r²SCAN ΔSCF on r²SCAN+rVV10 geometries gives a surface Ni atom (bonded to 4 Si, and to Cl and Ta of the adsorbate; 0.3 Å above the adsorbate-free surface's top heavy atom) beside intact adsorbed TaCl5 on bare (010) surface of NiSi (space group Pnma, b < a and b < c) (surface concentration Γ = 0.89 nm⁻²) (remark: its lab check passed, but had no case like this; the thin slab distorts; the surface is metastable, as it has a lower form; at best metastable, as a reacted form is lower) a nickel 2p3/2 core-electron binding energy shift (ΔCEBE) from the same level in the substrate of -0.57 eV, a Ni 2p3/2 core-level shift excluding final-state screening, relative to the same line of the substrate of -0.56 eV and a final-state contribution to the Ni 2p3/2 core-level shift relative to the substrate peak of -0.01 eV.